Calculations on Be1 Mn1 S3 Tl1 [Cmcm] with DFT-r2SCAN yield an E_hull of 28 meV atom⁻¹, an E_coh of 3.87 eV per atom, a crystal density of 4.93 g/cm3 and a formation energy E_f calculated with spin–orbit coupling (SOC) of -0.844 eV per atom.